r2SCAN predicts that LuWO4 (P2/c) has a bulk modulus B_0 of 176 GPa.

r2SCAN gives SrBe3O4 (P-62c) a high-frequency dielectric constant ε_∞ (r2SCAN) of 2.98.